Calculated properties

## rutile SnO₂, W at the Sn position, direction-averaged, q = +2, n_def = 1e20 cm⁻³, carrier-phonon scattering not included
r2SCAN + T-matrix and Boltzmann transport results
remark: this method missed its lab check on dopants that give free carriers; the defect's scattering is probably a little low; the change in the bonds probably reaches beyond the atoms calculated
κ_lat at room temperature with boundary scattering (L = 20 nm): 9.72 W/m·K
κ_lat at room temperature with boundary scattering (L = 100 nm): 16.7 W/m·K
κ_lat at room temperature with boundary scattering (L = 1000 nm): 25.1 W/m·K

## 3C-SiC, Fe at the C position, neutral charge state, relaxed off-site Fe, interstitial-vacancy-like configuration
r2SCAN + T-matrix and Boltzmann transport results
remark: this method missed its lab check; may not be converged in the phonon mesh; rough, as it's largely extrapolated to long waves
lattice part of the thermal conductivity at room temperature with 1 × 10²¹ defects per cm³: 66.7 W/m·K